Within scalar-relativistic MP2, the Mn + Ga system (two neutral atoms in free space) (lowest electronic state found, relative to the separate atoms) (remark: not checked against measurements) is found to have an interaction energy at a separation of 0.25 Å of 8258.3 eV, an interaction energy at a separation of 0.3 Å of 5355.3 eV, an interaction energy at a separation of 0.35 Å of 3676.0 eV, an interaction energy at a separation of 0.4 Å of 2550.9 eV, an interaction energy at a separation of 0.45 Å of 1753.8 eV and an interaction energy at a separation of 0.5 Å of 1235.4 eV.

Within scalar-relativistic MP2, the Ar + Te system (two neutral atoms in free space) (lowest electronic state found, relative to the separate atoms) (remark: not checked against measurements) is found to have an interaction energy at a separation of 0.4 Å of 3067.8 eV, an interaction energy at a separation of 0.45 Å of 2235.2 eV, an interaction energy at a separation of 0.5 Å of 1680.3 eV, an interaction energy at a separation of 0.6 Å of 993.9 eV, an interaction energy at a separation of 0.7 Å of 594.3 eV and an interaction energy at a separation of 0.8 Å of 375.1 eV.